Simulation summary

## Al3Ni2Co6Rh [Fmmm], Rh_Co^{0} (next to 4 Al, 4 Co, 2 Ni and 2 Rh), 36-atom supercell, referenced to the pure elements
MACE-MPA-0 (machine-learned potential) results
defect formation energy: -0.34 eV

## CrCo4Ga3 [P4/mmm], neutral Co-on-Cr antisite, 32-atom cell, from the pure elements
r2SCAN results
defect formation energy: -0.10 eV

## SnRu2Zr [P4/mmm], Ru_Sn^{0}, 32-atom supercell, referenced to the pure elements
vdW-DF3-opt1 results
defect formation energy: 2.12 eV

## InPd4Sc2Y [R-3m], Y_In^{0}, 32-atom supercell, referenced to the pure elements
MS-PBEl results
defect formation energy: 0.11 eV

## CaPtCuGa2 [I-4m2], neutral Cu-on-Ga antisite, 25-atom cell, from the pure elements
PBEsol results
defect formation energy: 0.93 eV

## Zr8Ge2C3N3 [P-3m1], V_Zr^{0} (next to 6 N), 48-atom supercell, referenced to the pure elements
PBEsol results
defect formation energy: 3.87 eV

## YNb2Pd9 [I4/mmm], neutral Pd vacancy (site 4 of 4), 24-atom cell, from the pure elements
AM05 results
remark: doubtful: it includes the strain energy of another functional's geometry
defect formation energy: 2.41 eV

## NiHfP2 [P4/nmm], neutral P interstitial, 32-atom cell, from the pure elements
rVV10 results
remark: doubtful: it includes the strain energy of another functional's geometry
defect formation energy: 4.91 eV

## B5N2PAs2 [Cm], V_B^{0} (site 4 of 5), 30-atom supercell, referenced to the pure elements
r²SCAN+rVV10 results
remark: doubtful: a reported test of magnetic order or of stability may not show what is said of it
defect formation energy: 0.58 eV

## YKGeS4 [P21], V_K^{0}, 28-atom supercell, referenced to the pure elements
HSE06 results
remark: doubtful: it includes the strain energy of another functional's geometry
defect formation energy: 4.49 eV

## PtCoW2 [I4/mmm], W_Pt^{0}, 36-atom supercell, referenced to the pure elements
MACE-MPA-0 (machine-learned potential) results
defect formation energy: 1.38 eV

## Si13C [Imm2], V_Si^{0} (site 3 of 7), in the carbon-rich limit, using a cell of 28 atoms
LDA results
remark: doubtful: it includes the strain energy of another functional's geometry
defect formation energy: 3.95 eV

## Ga3B5N4As4 [Cm], As_B^{0} (site 1 of 5), 32-atom supercell, referenced to the pure elements
HSE06 results
remark: doubtful: it includes the strain energy of another functional's geometry
defect formation energy: 3.48 eV

## Cu4Ca2Si3P [P4mm], V_Si^{0} (site 1 of 3), 30-atom supercell, referenced to the pure elements
PET-MAD-S 1.6 (machine-learned potential) results
defect formation energy: 1.73 eV

## ordered Hf0.5Ti0.5Br3 [P-31m], H_i^{0}, 24-atom supercell, referenced to the pure elements
MACE-MPA-0 (machine-learned potential) results
remark: doubtful: it includes the strain energy of another functional's geometry
defect formation energy: 0.97 eV

## Hf2CSi [P63/mmc], Hf_i^{0}, 32-atom supercell, referenced to the pure elements
r2SCAN results
remark: doubtful: it includes the strain energy of another functional's geometry
defect formation energy: 2.09 eV